First-principles data

Crystal; Symmetry; Functional; Result
TiGeSi; Cmcm, #63; DFT-r2SCAN; "plasma energy 3.0 eV; root mean square Fermi speed 0.48 ×10⁶ m/s; coupling weighted logarithmic mean phonon energy 27 meV; coupling weighted root mean square phonon energy 32 meV; lambda times mean square phonon energy 180 meV²; phonon energy below which half of lambda lies 33 meV"
Pd5SnSi; P4/mmm, #123; PBEsol + spin-orbit coupling; "plasma energy 3.3 eV; root mean square Fermi speed 0.67 ×10⁶ m/s; coupling weighted logarithmic mean phonon energy 13 meV; coupling weighted root mean square phonon energy 18 meV; lambda times mean square phonon energy 37 meV²; phonon energy below which half of lambda lies 13 meV"
CoGe2; Cmce, #64; DFT-r2SCAN; "plasma energy 3.6 eV; root mean square Fermi speed 0.46 ×10⁶ m/s; coupling weighted logarithmic mean phonon energy 19 meV; coupling weighted root mean square phonon energy 22 meV; lambda times mean square phonon energy 110 meV²; phonon energy below which half of lambda lies 21 meV"
Y6Mg5In; Cmmm, #65; DFT-r2SCAN; "plasma energy 3.1 eV; root mean square Fermi speed 0.31 ×10⁶ m/s; coupling weighted logarithmic mean phonon energy 14 meV; coupling weighted root mean square phonon energy 17 meV; lambda times mean square phonon energy 110 meV²; phonon energy below which half of lambda lies 13 meV"
La5PtSe4; I4/mmm; PBEsol + spin-orbit coupling; "plasma energy 3.0 eV; root mean square Fermi speed 0.43 ×10⁶ m/s; states of both spins at Fermi level 0.53 per eV per atom; electron phonon coupling lambda 0.32; transport electron phonon coupling 0.35; phonon energy below which half of the transport coupling lies 11 meV"
Zr2GaGe3; Amm2; DFT-r2SCAN; "plasma energy 3.9 eV; root mean square Fermi speed 0.64 ×10⁶ m/s; states of both spins at Fermi level 0.26 per eV per atom; electron phonon coupling lambda 0.27; transport electron phonon coupling 0.28; phonon energy below which half of the transport coupling lies 20 meV"
Sc4RuZnGa2; R-3m, #166; DFT-r2SCAN; "plasma energy 2.9 eV; root mean square Fermi speed 0.37 ×10⁶ m/s; coupling weighted logarithmic mean phonon energy 16 meV; coupling weighted root mean square phonon energy 20 meV; lambda times mean square phonon energy 99 meV²; phonon energy below which half of lambda lies 15 meV"
CoNi3Si8; Pm-3m, #221; DFT-r2SCAN; "plasma energy 4.8 eV; root mean square Fermi speed 0.91 ×10⁶ m/s; coupling weighted logarithmic mean phonon energy 25 meV; coupling weighted root mean square phonon energy 33 meV; lambda times mean square phonon energy 180 meV²; phonon energy below which half of lambda lies 29 meV"